First-principles data

ErCrO4(OH) (space group P21/c) | r2SCAN shifted to the HSE06 gap | refractive index in the long-wavelength limit 2.10 | high-frequency dielectric constant 4.42 | optical constant n at 589 nm 2.19 | optical anisotropy Δn in the long-wavelength limit 0.038 | birefringence Δn at 589 nm 0.042 | Abbe's number 17
YPd₄Ge (space group Pmma) | r²SCAN | hyperbolic window width 0.00 eV | average interband ε₂ between 800 and 2500 nm 38